Relaxed structures from a DFT study of these cases:
- Mo(C6H6)2 adsorbed on amorphous TiO2 with 4.1 OH per nm²
- the reaction Mo(C6H6)2 → Mo(C6H6)* + C6H6 on amorphous TiO2 with 4.1 OH per nm²
- the reaction O-H* + Mo(C6H6)2 → O-Mo(C6H6)(C6H6·H)* on amorphous TiO2 with 4.1 OH per nm²

They can include metastable forms and reference structures, such as a clean host or a free molecule. Learned potentials proposed many of the starting structures, and made any amorphous part.

A slab (C6H12MoO75Ti36), relaxed in r2SCAN+rVV10 with the first 47 atoms held:
130
Lattice="13 0 0 -6.5 11.2583 0 0 0 32.5" pbc="T T F"
O 7.145 3.862 6
O -3.152 5.491 6.403
O 4.19 3.112 6.476
O 3.922 0.177 6.751
Ti 8.773 4.061 6.781
O -2.293 8.465 6.923
O 9.6 2.466 7.042
Ti 5.65 3.967 7.07
Ti -2.344 6.75 7.476
Ti 3.905 1.723 7.724
O 5.365 5.664 7.66
Ti -2.189 10.043 7.885
O -0.652 6.258 7.987
Ti 9.406 1.253 8.396
O 8.118 4.448 8.43
O 4.618 8.38 8.356
O 4.009 11.092 8.418
O 5.609 2.754 8.466
O 7.615 0.843 8.588
O 2.293 1.978 8.579
O -0.467 9.516 8.633
O -3.709 9.711 8.83
Ti 5.281 6.845 9.042
O 4.681 0.531 9.054
O -3.212 6.684 9.059
O 7.301 7.459 9.077
O 1.489 4.777 9.332
O 6.505 10.214 9.358
Ti 4.756 9.804 9.48
Ti 6.247 1.338 9.596
Ti 8.244 5.801 9.605
Ti 0.102 5.889 9.558
Ti -5.104 9.102 9.731
O 9.808 2.031 9.946
O 3.756 6.204 9.909
Ti 1.299 1.832 10.098
Ti 0.307 9.35 10.187
O 2.165 9.78 10.227
O -0.526 1.768 10.281
O 6.402 5.481 10.282
O 0.693 7.411 10.531
Ti 2.87 4.807 10.566
O -1.097 5.112 10.661
O 4.293 3.589 10.766
O 5.373 8.192 10.752
O -0.17 11.157 10.923
O 1.778 0.325 10.963
O 6.789 2.581 11.077
Ti 10.986 1.405 11.191
O 8.904 5.053 11.165
O 1.814 3.07 11.323
O -1.386 8.987 11.284
O 4.419 10.731 11.263
Ti 5.805 4.257 11.432
O -4.399 8.74 11.435
Ti -2.446 4.963 11.837
Ti 2.692 10.018 11.972
O 10.712 3.065 12.15
O 1.974 5.424 12.13
O 8.817 0.701 12.158
Ti 1.512 7.328 12.304
Ti -2.84 8.601 12.325
O 4.692 5.601 12.405
Ti 5.086 7.527 12.359
O 3.201 8.104 12.425
O -2.422 6.78 12.541
O 0.916 9.348 12.468
Ti 7.526 1.791 12.629
Ti -0.726 10.423 12.638
Ti 2.169 0.141 12.738
O -2.697 10.613 12.745
O 11.912 1.203 13.11
O 6.806 6.984 13.062
Ti 1.865 3.501 13.17
O 6.362 3.972 13.324
O 6.304 0.74 13.476
O 2.208 1.725 13.544
O 5.501 9.006 13.454
O -5.557 10.387 13.651
O -2.235 4.752 13.801
Ti -1.464 3.014 13.875
O 0.251 3.684 13.94
O 0.505 6.864 13.92
Ti 5.449 10.824 13.925
H 0.315 5.921 14.041
Ti 7.335 8.388 14.026
O -1.156 9.178 14.012
O 3.524 10.489 14.046
O 8.411 2.602 14.108
O -3.77 8.192 14.072
Ti 4.767 4.983 14.202
O 3.257 4.069 14.26
Ti -2.903 6.461 14.424
O 4.43 6.663 14.822
H 7.149 0.365 14.915
Ti 7.534 4.173 14.891
O 8.538 5.617 15.029
Ti -0.314 8.238 15.271
O 10.742 2.452 15.406
O 1.455 8.868 15.357
O 7.889 0.333 15.559
O -1.639 6.861 15.561
Ti 2.739 10.044 15.639
O 5.905 4.535 15.742
O 6.757 8.184 15.738
O 5.786 11.16 15.684
Ti 9.057 1.863 15.801
H 6.302 10.483 16.147
H 3.68 1.692 16.224
Ti 5.077 7.611 16.247
O 4.01 9.023 16.502
O 7.995 3.153 16.554
O 9.83 0.388 16.84
H 10.805 0.378 16.849
O -0.731 9.007 16.892
H 5.547 0.211 17.065
C 4.196 1.94 17.143
Mo 6.012 3.136 17.279
H -1.535 8.724 17.339
H 3.099 3.784 17.457
C 5.274 1.108 17.608
O 5.095 6.656 17.776
C 3.848 3.115 17.863
H 5.365 5.728 17.858
C 5.98 1.465 18.788
C 4.649 3.546 18.953
H 6.835 0.873 19.089
C 5.728 2.71 19.417
H 4.44 4.485 19.449
H 6.347 3.045 20.238

A slab (C6H12MoO75Ti36), relaxed in r2SCAN+rVV10 with the first 47 atoms held:
130
Lattice="13 0 0 -6.5 11.2583 0 0 0 32.5" pbc="T T F"
O 7.145 3.862 6
O -3.152 5.491 6.403
O 4.19 3.112 6.476
O 3.922 0.177 6.751
Ti 8.773 4.061 6.781
O -2.293 8.465 6.923
O 9.6 2.466 7.042
Ti 5.65 3.967 7.07
Ti -2.344 6.75 7.476
Ti 3.905 1.723 7.724
O 5.365 5.664 7.66
Ti -2.189 10.043 7.885
O -0.652 6.258 7.987
Ti 9.406 1.253 8.396
O 8.118 4.448 8.43
O 4.618 8.38 8.356
O 4.009 11.092 8.418
O 5.609 2.754 8.466
O 7.615 0.843 8.588
O 2.293 1.978 8.579
O -0.467 9.516 8.633
O -3.709 9.711 8.83
Ti 5.281 6.845 9.042
O 4.681 0.531 9.054
O -3.212 6.684 9.059
O 7.301 7.459 9.077
O 1.489 4.777 9.332
O 6.505 10.214 9.358
Ti 4.756 9.804 9.48
Ti 6.247 1.338 9.596
Ti 8.244 5.801 9.605
Ti 0.102 5.889 9.558
Ti -5.104 9.102 9.731
O 9.808 2.031 9.946
O 3.756 6.204 9.909
Ti 1.299 1.832 10.098
Ti 0.307 9.35 10.187
O 2.165 9.78 10.227
O -0.526 1.768 10.281
O 6.402 5.481 10.282
O 0.693 7.411 10.531
Ti 2.87 4.807 10.566
O -1.097 5.112 10.661
O 4.293 3.589 10.766
O 5.373 8.192 10.752
O -0.17 11.157 10.923
O 1.778 0.325 10.963
O 6.79 2.582 11.076
Ti 10.986 1.404 11.191
O 8.905 5.054 11.165
O 1.813 3.07 11.323
O -1.383 8.986 11.289
O 4.418 10.731 11.262
Ti 5.805 4.257 11.431
O -4.402 8.736 11.434
Ti -2.445 4.963 11.838
Ti 2.693 10.016 11.972
O 1.976 5.422 12.131
O 8.818 0.699 12.159
O 10.712 3.065 12.15
Ti 1.512 7.328 12.305
Ti -2.844 8.6 12.323
O 4.692 5.602 12.405
Ti 5.087 7.528 12.359
O 3.203 8.105 12.426
O -2.42 6.781 12.541
O 0.918 9.349 12.468
Ti 7.527 1.79 12.627
Ti -0.726 10.421 12.641
Ti 2.171 0.143 12.739
O -2.699 10.608 12.746
O 11.914 1.203 13.109
O 6.807 6.983 13.064
Ti 1.867 3.505 13.17
O 6.361 3.973 13.324
O 6.303 0.743 13.473
O 2.213 1.727 13.543
O 5.505 9.007 13.453
O -5.554 10.389 13.653
O -2.229 4.753 13.801
Ti -1.462 3.014 13.875
O 0.252 3.683 13.941
O 0.496 6.861 13.916
Ti 5.452 10.825 13.926
H 0.303 5.919 14.038
Ti 7.336 8.388 14.026
O -1.145 9.193 14.028
O 3.528 10.488 14.046
O 8.412 2.603 14.105
O -3.766 8.194 14.07
Ti 4.768 4.986 14.202
O 3.259 4.071 14.262
Ti -2.9 6.461 14.424
O 4.43 6.666 14.82
H 7.151 0.362 14.909
Ti 7.535 4.174 14.888
O 8.542 5.615 15.027
Ti -0.306 8.235 15.276
O 10.74 2.452 15.405
O 1.466 8.86 15.356
O 7.891 0.329 15.554
O -1.64 6.863 15.564
Ti 2.744 10.042 15.639
O 5.909 4.544 15.742
O 6.761 8.182 15.738
O 5.789 11.164 15.685
Ti 9.055 1.861 15.798
H 6.305 10.489 16.15
H 3.684 1.698 16.161
Ti 5.079 7.61 16.247
O 4.018 9.025 16.503
O 7.989 3.148 16.551
O 9.829 0.388 16.84
H 10.803 0.38 16.852
O -0.71 8.991 16.906
H 5.531 0.203 17.02
C 4.186 1.936 17.091
Mo 6.001 3.128 17.263
H 3.089 3.78 17.406
H -1.51 8.705 17.356
C 5.253 1.097 17.566
C 3.829 3.105 17.817
O 5.094 6.653 17.776
H 5.358 5.723 17.854
C 5.945 1.443 18.757
C 4.615 3.524 18.923
H 6.797 0.847 19.062
C 5.688 2.684 19.393
H 4.398 4.457 19.426
H 6.299 3.013 20.222

A slab (C12H18MoO75Ti36), relaxed in r2SCAN+rVV10 with the first 47 atoms held:
142
Lattice="13 0 0 -6.5 11.2583 0 0 0 32.5" pbc="T T F"
O 7.145 3.862 6
O -3.152 5.491 6.403
O 4.19 3.112 6.476
O 3.922 0.177 6.751
Ti 8.773 4.061 6.781
O -2.293 8.465 6.923
O 9.6 2.466 7.042
Ti 5.65 3.967 7.07
Ti -2.344 6.75 7.476
Ti 3.905 1.723 7.724
O 5.365 5.664 7.66
Ti -2.189 10.043 7.885
O -0.652 6.258 7.987
Ti 9.406 1.253 8.396
O 8.118 4.448 8.43
O 4.618 8.38 8.356
O 4.009 11.092 8.418
O 5.609 2.754 8.466
O 7.615 0.843 8.588
O 2.293 1.978 8.579
O -0.467 9.516 8.633
O -3.709 9.711 8.83
Ti 5.281 6.845 9.042
O 4.681 0.531 9.054
O -3.212 6.684 9.059
O 7.301 7.459 9.077
O 1.489 4.777 9.332
O 6.505 10.214 9.358
Ti 4.756 9.804 9.48
Ti 6.247 1.338 9.596
Ti 8.244 5.801 9.605
Ti 0.102 5.889 9.558
Ti -5.104 9.102 9.731
O 9.808 2.031 9.946
O 3.756 6.204 9.909
Ti 1.299 1.832 10.098
Ti 0.307 9.35 10.187
O 2.165 9.78 10.227
O -0.526 1.768 10.281
O 6.402 5.481 10.282
O 0.693 7.411 10.531
Ti 2.87 4.807 10.566
O -1.097 5.112 10.661
O 4.293 3.589 10.766
O 5.373 8.192 10.752
O -0.17 11.157 10.923
O 1.778 0.325 10.963
O 6.779 2.575 11.069
Ti 10.984 1.423 11.197
O 8.91 5.045 11.158
O 1.806 3.086 11.333
O -1.383 8.962 11.288
O 4.402 10.731 11.277
Ti 5.812 4.252 11.441
O -4.408 8.765 11.441
Ti -2.447 4.96 11.845
Ti 2.655 10.134 11.958
O 1.964 5.503 12.109
O 8.784 0.731 12.163
O 10.709 3.062 12.157
Ti 1.513 7.308 12.299
Ti -2.846 8.592 12.328
O 4.7 5.586 12.379
Ti 5.068 7.503 12.355
O 3.143 8.111 12.357
O 0.935 9.321 12.428
O -2.448 6.771 12.551
Ti -0.746 10.408 12.615
Ti 2.15 0.088 12.72
Ti 7.471 1.863 12.682
O -2.704 10.599 12.765
O 6.806 6.987 13.011
O 11.921 1.187 13.101
Ti 1.875 3.424 13.199
O 6.354 3.896 13.326
O 6.303 0.743 13.463
O 2.164 1.665 13.547
O 5.463 8.984 13.457
O -5.585 10.354 13.633
O -2.208 4.754 13.81
Ti -1.455 3.007 13.89
H 0.222 5.957 13.948
O 0.481 6.888 13.854
Ti 5.41 10.803 13.907
O 0.266 3.67 13.962
Ti 7.326 8.368 14.007
O 3.488 10.484 14.027
O 8.405 2.607 14.149
O -3.776 8.195 14.083
O -1.124 9.218 14.066
O 3.267 4.021 14.227
Ti 4.794 4.941 14.198
Ti -2.922 6.444 14.444
O 4.388 6.679 14.688
H 7.142 0.344 14.932
O 8.534 5.612 15.045
Ti 7.507 4.149 15.069
Ti -0.325 8.266 15.328
O 10.802 2.403 15.401
O 1.484 8.8 15.359
H -2.411 10.771 15.477
H 1.664 0.117 15.622
O 7.867 0.312 15.59
O -1.644 6.881 15.569
Ti 2.72 10.028 15.639
O 5.885 4.639 15.701
O 6.734 8.163 15.715
O 5.772 11.092 15.677
Ti 9.071 1.858 15.802
Ti 5.03 7.563 16.15
H 6.134 10.309 16.122
C 3.752 0.245 16.204
C 2.382 0.587 16.277
O 4.013 8.997 16.48
O 8.174 3.179 16.559
O 9.825 0.345 16.85
H 10.797 0.328 16.853
O -0.673 9.122 16.896
H 5.723 0.559 17.057
C 4.679 0.845 17.093
C 1.933 1.539 17.222
H -1.535 9.47 17.169
H 0.88 1.786 17.272
H 5.427 5.643 17.443
O 5.078 6.529 17.633
H 7.61 8.772 17.848
H -2.997 8.107 17.939
C 4.23 1.787 18.05
C 2.858 2.137 18.113
Mo -3.494 11.124 18.339
C -3.373 8.856 18.628
C -4.74 9.228 18.584
H 4.935 2.23 18.74
H 2.516 2.847 18.854
H 6.728 10.509 19.435
C -5.232 10.212 19.478
H -1.448 9.199 19.569
C -2.496 9.469 19.561
C -4.357 10.826 20.412
C -2.989 10.454 20.452
H 1.772 0.343 21.071
H -2.316 10.943 21.145

A slab (C12H18MoO75Ti36), relaxed in r2SCAN+rVV10 with the first 47 atoms held:
142
Lattice="13 0 0 -6.5 11.2583 0 0 0 32.5" pbc="T T F"
O 7.145 3.862 6
O -3.152 5.491 6.403
O 4.19 3.112 6.476
O 3.922 0.177 6.751
Ti 8.773 4.061 6.781
O -2.293 8.465 6.923
O 9.6 2.466 7.042
Ti 5.65 3.967 7.07
Ti -2.344 6.75 7.476
Ti 3.905 1.723 7.724
O 5.365 5.664 7.66
Ti -2.189 10.043 7.885
O -0.652 6.258 7.987
Ti 9.406 1.253 8.396
O 8.118 4.448 8.43
O 4.618 8.38 8.356
O 4.009 11.092 8.418
O 5.609 2.754 8.466
O 7.615 0.843 8.588
O 2.293 1.978 8.579
O -0.467 9.516 8.633
O -3.709 9.711 8.83
Ti 5.281 6.845 9.042
O 4.681 0.531 9.054
O -3.212 6.684 9.059
O 7.301 7.459 9.077
O 1.489 4.777 9.332
O 6.505 10.214 9.358
Ti 4.756 9.804 9.48
Ti 6.247 1.338 9.596
Ti 8.244 5.801 9.605
Ti 0.101 5.889 9.558
Ti -5.105 9.102 9.731
O 9.809 2.031 9.945
O 3.756 6.204 9.909
Ti 1.299 1.832 10.098
Ti 0.307 9.35 10.187
O 2.165 9.78 10.227
O -0.526 1.768 10.281
O 6.402 5.481 10.282
O 0.693 7.411 10.531
Ti 2.87 4.807 10.566
O -1.097 5.112 10.661
O 4.293 3.589 10.766
O 5.373 8.192 10.752
O -0.17 11.157 10.923
O 1.778 0.325 10.963
O 6.783 2.579 11.069
Ti 10.983 1.428 11.196
O 8.913 5.059 11.162
O 1.811 3.081 11.337
O -1.358 8.952 11.318
O 4.403 10.738 11.264
Ti 5.809 4.252 11.44
O -4.448 8.749 11.448
Ti -2.442 4.961 11.846
Ti 2.672 10.123 11.955
O 1.967 5.501 12.111
O 8.796 0.719 12.155
O 10.684 3.069 12.165
Ti 1.524 7.309 12.279
Ti -2.869 8.579 12.292
O 4.69 5.59 12.373
Ti 5.074 7.505 12.352
O 3.148 8.119 12.361
O 0.95 9.321 12.442
O -2.432 6.772 12.548
Ti 2.2 0.108 12.725
Ti 7.467 1.827 12.665
Ti -0.724 10.359 12.677
O -2.682 10.54 12.786
O 6.81 6.992 12.975
O 11.936 1.21 13.078
Ti 1.905 3.418 13.202
O 6.318 3.892 13.329
O 5.491 9.014 13.408
O 6.294 0.736 13.462
O 2.263 1.673 13.569
O -5.557 10.391 13.609
O -2.14 4.782 13.815
Ti -1.44 3.015 13.878
O 0.295 3.653 13.947
H 0.233 5.941 13.935
O 0.459 6.883 13.853
Ti 7.352 8.4 13.924
Ti 5.459 10.83 13.887
O 3.531 10.514 14.015
O 8.386 2.594 14.132
O -3.749 8.202 14.05
Ti 4.784 4.972 14.198
O -0.988 9.273 14.224
O 3.238 4.089 14.263
Ti -2.944 6.444 14.426
O 4.414 6.729 14.67
O 8.494 5.599 14.902
H 7.142 0.347 14.992
Ti 7.471 4.141 15.023
Ti -0.189 8.155 15.342
O 10.809 2.452 15.394
O 1.511 8.892 15.391
O 7.896 0.343 15.614
O 6.783 8.218 15.631
Ti 2.79 10.099 15.635
O 5.811 11.151 15.644
O 5.878 4.67 15.694
O -1.734 6.916 15.654
Ti 9.077 1.901 15.793
H 0.348 4.78 15.977
H 2.276 6.304 16.038
Ti 5.097 7.624 16.112
H 6.307 10.452 16.096
O 8.195 3.236 16.538
O 4.053 9.032 16.468
H 8.234 7.05 16.726
O 9.874 0.399 16.839
H 10.847 0.398 16.847
C 0.508 5.413 16.842
C 1.596 6.262 16.881
O -0.556 8.62 17.183
H -3.935 9.317 17.314
H 5.459 5.695 17.449
O 5.162 6.607 17.598
C 8.803 7.18 17.632
Mo -1.966 7.133 17.839
H 0.213 8.746 17.756
C -0.376 5.299 17.942
H -1.059 4.459 17.984
C 1.868 7.013 18.05
C -3.723 8.477 17.962
H 8.796 5.062 18.107
H 2.758 7.625 18.101
C 9.118 6.048 18.417
C -0.124 6.093 19.095
C 1.031 6.916 19.135
C -2.931 8.637 19.146
H -2.513 9.607 19.388
C -3.044 6.222 19.548
H -0.591 5.836 20.033
C -2.636 7.528 19.965
H 1.261 7.452 20.049
H -2.731 5.356 20.119
H -2.013 7.651 20.841
